Calculated properties

ordered Sn$_{0.5}$Si$_{0.5}$O$_{2}$, (100) film, thickness ≈ 9 Å, indices referred to the ordered cell, Se substituted for the outermost O by WC → IP 5.01 eV
NbWS$_{4}$, sheet by r²SCAN → work function Φ 6.09 eV
TiSn$_{3}$Se$_{8}$ [P-3m1] by PBE+D3(BJ) → cell length a 3.761 Å, c 23.75 Å
α-quartz GeO2 [P3121] by PBE → cell length a 5.086 Å, c 5.787 Å, theoretical density 4.021 g/cm3, average distance from each atom to its closest neighbor 1.780 Å, minimum nearest-neighbour distance 1.780 Å; vs measured: a = 4.986, c = 5.647 Å (hexagonal), density 4.25 g/cm³ (hexagonal, 298 K)
ordered In$_{0.5}$Ga$_{0.5}$S$_{0.5}$Se$_{0.5}$ [R3m] by PBE+D3(BJ) → formation energy from the elements -0.58 eV atom⁻¹
TaWN2 [P-6m2] by r²SCAN → near-Fermi-level density of states (DOS, window half-width ≈ 0.4 eV) 0.400 states/eV per atom
diaspore (HAlO$_{2}$) [Pnma], (110) slab, 4.1 Å thick by HSE06 → IP 7.83 eV
ordered Al$_{1.5}$Ga$_{0.5}$O$_{3}$ [Cm] by PBEsol → cell volume per atom 9.8 Å³ per atom
Mg$_{3}$Zn$_{3}$S$_{5}$Se [P3m1], P replacing S (P$_{S}$) (site 4 of 5), 20% P-doped by WC → computed largest energy gap near the Fermi level 0.750 eV, computed highest occupied to lowest unoccupied eigenvalue gap 0.000 eV
AgGaSeTe [Cm], (010) surface, 5.9 Å film by r²SCAN+rVV10 (remark: doubtful: the cells may differ in a second way, such as a distortion that only some of them made, so their differences needn't come from the stated change) → work function Φ 4.75 eV
Co$_{3}$IrSi$_{4}$ [R3], Ga replacing Si (Ga$_{Si}$) (next to 6 Co, 1 Ir and 6 Si), sublattice concentration 1/16 by PBE → cell length a 6.420 Å, c 7.925 Å, ⟨d$_{NN}$⟩ (dopant site, 13-fold coordination) 2.656 Å, volumetric strain based on volume per atom 0.807 %
FeNi2 [I4/mmm], (110) surface, 8.9 Å film by PBE → work function Φ 4.63 eV
AlSn$_{7}$Te$_{8}$ [I4/mmm], distant dopant pair by rSCAN → computed highest occupied to lowest unoccupied eigenvalue gap 0.000 eV
Ga$_{6}$As$_{5}$N [P31m] by PBEsol → formation energy from the elements -0.28 eV atom⁻¹
gamma-Ge3N4 [Fd-3m] by r²SCAN+D3(BJ)-ATM → total (electronic + ionic) dielectric constant 14.6; vs measured: Ge3N4 (phase not stated): static permittivity 6.5 (film)
ordered Zr$_{0.5}$Ti$_{0.5}$Li [Imma] by PW91 → cell volume per atom 20.0 Å³ per atom
Sn3PbS4 [Pm-3m] by PBEsol → isotropic shear modulus μ (Hill approximation) 32.41 GPa, Young's modulus (Voigt–Reuss–Hill average) 82.99 GPa, ν (Hill average) 0.280, aggregate compressional wave velocity V$_{P}$ 4.217 km s⁻¹, S-wave velocity of the polycrystalline material 2.330 km s⁻¹, elastic-constant Debye temperature T$_{D}$ 267.8 K
GeBi2Sb2Te7 [P3m1], Ti substituting for Sb (site 2 of 2), 1 in 6 by vdW-DF2 → total magnetization of the cell 1 μ_B, largest local spin magnetic moment μ$_{spin}$ 0.970 μ_B
ferroelectric lithium niobate [R3c], Sn replacing Nb (Sn$_{Nb}$), sublattice concentration 1/8 by PBEsol (remark: doubtful) → total magnetization of the cell 1 μ_B
ordered Hf$_{0.5}$Zr$_{0.5}$SeTe [P2/m], sheet, 2-layer stack by r²SCAN+D3(BJ)-ATM+SOC (remark: doubtful) → work function Φ 4.96 eV
ordered Ta$_{0.5}$Nb$_{0.5}$As$_{0.5}$P$_{0.5}$ [Pc], O replacing As (O$_{As}$), 25% O-doped by PBEsol → computed highest occupied to lowest unoccupied eigenvalue gap 0.000 eV
ordered Al$_{0.5}$In$_{0.5}$P$_{0.5}$As$_{0.25}$Sb$_{0.25}$ [Pmm2] by PBEsol → electron band mass 0.10 mₑ
(11-20) Ge$_{3}$C surface [P3m1], 5.3 Å thick by PBE → work function Φ 4.78 eV
Pd$_{4}$N [Pm-3m] by PBE → cell length a 4.123 Å, theoretical density 10.42 g/cm3, average distance from each atom to its closest neighbor 2.232 Å, mean Pd–neighbor distance (2 nearest neighbors) 2.275 Å
(100) SnHfO$_{4}$ surface [Cmmm], 13.5 Å thick by PBEsol → IP 7.52 eV
InBAl$_{2}$Sb$_{4}$ [Pmm2], neutral vacancy on the B sublattice (V$_{B}$), 32-atom supercell, referenced to the pure elements by PBEsol → ΔE$_{f}$ -0.26 eV
calcite-type gallium borate by PBE → computed largest energy gap near the Fermi level 4.285 eV, computed highest occupied to lowest unoccupied eigenvalue gap 4.285 eV
BiSbSTe$_{2}$ [R3m], Se replacing S (Se$_{S}$), sublattice concentration 1/7 by PBE+D3(BJ) → substitution energy 0.17 eV
(11-20) TiSiC$_{2}$ surface [P3m1], 9.7 Å thick by HSEsol → CBM depth below vacuum 2.96 eV
ordered W$_{0.75}$Mo$_{0.25}$SeTe [Pm], neutral vacancy on the Te sublattice (V$_{Te}$) (site 2 of 4), calculated in a cell of 24 atoms by rVV10 → total magnetization of the cell 0.100 μ_B, largest local spin magnetic moment μ$_{spin}$ 0.011 μ_B
(100) tetragonal tungsten trioxide surface [P4/ncc], 13.4 Å thick by PBE → IP 8.61 eV
filled skutterudite LaOs4P12 [Im-3], Te substituting for P, 1 in 24 by MACE-MPA-0 (machine-learned potential) → substitution energy 1.53 eV